When Li replacing Al in wurtzite aluminum nitride in No. 186 (charge -1, spin 1/2, about C3v symmetry, nucleus: N with 4 Al at 1.89 to 1.91 Å, 2.88 Å from the atom with the most spin, mean of 3 alike) is calculated with r²SCAN on HSE06 geometries, the quadrupole coupling eQVzz/h of ¹⁴N is 0.18 MHz and the net spin on the atom (in its Voronoi cell) is 0.044 electrons.